Calculated properties

r2SCAN-L gives tetragonal GeS4Sc5(001) (I4/m) (t_film = 10.4 Å) a work function of 3.0 eV. DFT (PBEsol) gives a (001) slab of Al2CoHf (film thickness ~13 Å, plane indexed on the ordered lattice, In replacing the outermost Al atoms) a work function of 3.9 eV.